First-principles data

We ran evGW0@r2SCAN on Na2CuNbS4 (I-42m) and found that its calculated smallest direct gap is 2.264 eV.